Computed values

V_O with added H near the a-Al2O3/a-SiO2 interface, 0.6 Å into the amorphous Al2O3 from interface 1 by TASK (remark: one site in one model; the glass itself may hold the carrier; the passivant doesn't stay bonded at the defect; includes a wider rearrangement of the stack; an unsure charge correction; its depth differs with its charge; the same calculation in HSE06 missed its lab check) → +3/+1 CTL referenced to the VBM of amorphous Al2O3 0.61 eV